At the transition-state theory on optB88-vdW//r2SCAN+rVV10 level, the reaction OH* + BuSH → SBu* + H2O (BuSH = butanethiol) on amorphous HfO2 with 6.7 OH per nm² (1.19 nm² cell, gas at 10 Pa) (remark: r2SCAN+rVV10 missed its lab check on sticking probabilities; one patch of a glass that a learned potential made) shows a base-10 logarithm of the per-site net rate in s⁻¹ at 150 °C, assuming no competing reactions of 3.3, a base-10 logarithm of the per-site net rate in s⁻¹ at 250 °C, assuming no competing reactions of 3.1, a base-10 logarithm of the per-site net rate in s⁻¹ at 350 °C, assuming no competing reactions of 2.8 and a base-10 logarithm of the per-site net rate in s⁻¹ at 450 °C, assuming no competing reactions of 2.4.

According to transition-state theory on r2SCAN+rVV10, the reaction Ru(dmbd)(CO)3 → Ru(dmbd)(CO)2* + CO (Ru(dmbd)(CO)3 = tricarbonyl(2,3-dimethylbutadiene)ruthenium) on Si0.5Ge0.5(100)-(2×1), with one H on each dimer atom (1.22 nm² cell, gas at 10 Pa) (remark: this method missed its lab check on sticking probabilities; one random arrangement of the alloy; with estimated vibrations) has a base-10 logarithm of the per-site net rate in s⁻¹ at 150 °C, assuming no competing reactions of -13.5, a base-10 logarithm of the per-site net rate in s⁻¹ at 250 °C, assuming no competing reactions of -11.0, a base-10 logarithm of the per-site net rate in s⁻¹ at 350 °C, assuming no competing reactions of -9.2 and a base-10 logarithm of the per-site net rate in s⁻¹ at 450 °C, assuming no competing reactions of -8.0.

At the transition-state theory on optB88-vdW//r2SCAN+rVV10 level, the reaction Ru(cymene)(chd) → Ru(chd)* + cymene* (Ru(cymene)(chd) = (1,3-cyclohexadiene)(p-cymene)ruthenium) at a full inhibitor layer of bis(dimethylamino)dimethylsilane (bound by SiMe2(NMe2)2 → SiC4H12N* + C2H6N*; 1.1 per nm²), less one molecule per cell, on clean (100)-oriented TiN surface (surface cell area 1.78 nm², p = 10 Pa) (remark: not checked against measurements; a by-product's leaving isn't counted; from a constrained structure, not a true saddle; with estimated vibrations) shows a base-10 logarithm of the per-site net rate in s⁻¹ at 150 °C, assuming no competing reactions of -14.3, a base-10 logarithm of the per-site net rate in s⁻¹ at 250 °C, assuming no competing reactions of -10.8 and a base-10 logarithm of the per-site net rate in s⁻¹ at 350 °C, assuming no competing reactions of -9.4.

According to transition-state theory on r2SCAN+rVV10, the reaction [C2H5S2]* + MoCl5 → Cl* + [C2H5S2]MoCl4 at a full inhibitor layer of 1,2-ethanedithiol (bound by ethanedithiol + OH* → C2H5S2* + H2O; 2.7 per nm²) on amorphous Al$_2$O$_3$ surface with an OH density of 7.2 nm⁻² (surface cell area 1.11 nm², p = 10 Pa) (remark: not checked against measurements; an unconfirmed saddle; one patch of a glass that a learned potential made; the separated products may be too high; the slab has a lower form; with estimated vibrations) has a base-10 logarithm of the per-site net rate in s⁻¹ at 250 °C, assuming no competing reactions of 4.1, a base-10 logarithm of the per-site net rate in s⁻¹ at 400 °C, assuming no competing reactions of 4.1 and a base-10 logarithm of the per-site net rate in s⁻¹ at 550 °C, assuming no competing reactions of 4.0.

At the transition-state theory on optB88-vdW//r2SCAN+rVV10 level, the reaction MoO2Cl2 → MoOCl2* + O* at a full inhibitor layer of butylphosphonic acid (bound by BuPO3H2 → PC4H10O3* + ½ H2; 5.4 per nm²) on bare Co(0001) (1.47 nm² cell, gas at 10 Pa) (remark: not checked against measurements; a higher saddle may lie on the way; an unconfirmed saddle; the inhibitors move aside, over an unknown barrier; the product can fall back, so it assumes a further step that takes 1 s; the top may be a constrained point on the way into the layer; with estimated vibrations) shows a base-10 logarithm of the per-site net rate in s⁻¹ at 250 °C, assuming no competing reactions of -39.5, a base-10 logarithm of the per-site net rate in s⁻¹ at 400 °C, assuming no competing reactions of -30.7 and a base-10 logarithm of the per-site net rate in s⁻¹ at 550 °C, assuming no competing reactions of -25.2.

According to transition-state theory on optB88-vdW//r2SCAN+rVV10, the reaction [C6H9]* + RuO4 → [C6H9]O2RuO2* at a full inhibitor layer of 1-hexyne (bound by BuCCH → C6H9* + ½ H2; 6.3 per nm²), less one molecule per cell, on clean (0001) surface of ruthenium (surface cell area 1.57 nm², p = 10 Pa) (remark: not checked against measurements; from a constrained structure, not a true saddle; the adsorbed precursor is ionized, so this holds only at about one per cell; the rate leaves out the wait in a deeper state, so may be far too fast; the top may be a constrained point on the way into the layer; with estimated vibrations) has a base-10 logarithm of the per-site net rate in s⁻¹ at 150 °C, assuming no competing reactions of 4.3, a base-10 logarithm of the per-site net rate in s⁻¹ at 250 °C, assuming no competing reactions of 4.2 and a base-10 logarithm of the per-site net rate in s⁻¹ at 350 °C, assuming no competing reactions of 3.7.

At the transition-state theory on optB88-vdW//r2SCAN+rVV10 level, the reaction [C5H7O2]* + WF6 → F* + [C5H7O2]WF5* at a full inhibitor layer of acetylacetone (enol) (bound by Hacac → C5H7O2* + ½ H2; 2.7 per nm²) on clean (110) surface of tungsten (surface cell area 1.48 nm², p = 10 Pa) (remark: not checked against measurements; the adsorbed precursor is ionized, so this holds only at about one per cell; the product can fall back, so it assumes a further step that takes 1 s; with estimated vibrations) shows a base-10 logarithm of the per-site net rate in s⁻¹ at 250 °C, assuming no competing reactions of -11.7, a base-10 logarithm of the per-site net rate in s⁻¹ at 400 °C, assuming no competing reactions of -12.0 and a base-10 logarithm of the per-site net rate in s⁻¹ at 550 °C, assuming no competing reactions of -12.1.

According to transition-state theory on HSE06-D3(BJ)//r2SCAN+rVV10, the reaction O-H* + HfCp(NMe2)3 → O-Hf(C5H5)(NMe2)2* + HNMe2 (HfCp(NMe2)3 = (cyclopentadienyl)tris(dimethylamido)hafnium) at a full inhibitor layer of CF3COOH (bound by CF3COOH + OH* → C2O2F3* + H2O; 3.4 per nm²), less one molecule per cell, on amorphous SiO2 with 4.1 OH per nm² (1.45 nm² cell, gas at 10 Pa) (remark: not checked against measurements; one patch of a glass that a learned potential made; the slab has a lower form; with estimated vibrations) has a base-10 logarithm of the per-site net rate in s⁻¹ at 150 °C, assuming no competing reactions of 3.5, a base-10 logarithm of the per-site net rate in s⁻¹ at 250 °C, assuming no competing reactions of 2.2 and a base-10 logarithm of the per-site net rate in s⁻¹ at 350 °C, assuming no competing reactions of 1.3.